Calculations on the initial uptake of tetrakis(dimethylamido)hafnium after the inhibitor butanal (100 Pa; a full layer wherever it stays) on clean W(110) vs. SiOCH modelled as methylated a-SiO2 with 2.8 Si-CH3/nm² and 1.4 OH/nm² (precursor at 10 Pa) with transition-state theory on rev-vdW-DF2//r2SCAN+rVV10 (no better than guessing on published processes) (remark: this method missed its lab check on sticking probabilities; first steps on ideal surfaces, not a film's selectivity; one patch of a glass that a learned potential made; the slab may have a lower form; this approach missed its lab check on selectivity; uptake on SiOCH may be too high; uptake on W(110) may be too high) yield a base-10 logarithm of the uptake rate on W(110) relative to SiOCH at 150 °C of -19.7, a base-10 logarithm of the uptake rate on W(110) relative to SiOCH at 250 °C of -18.0 and a base-10 logarithm of the uptake rate on W(110) relative to SiOCH at 350 °C of -16.8.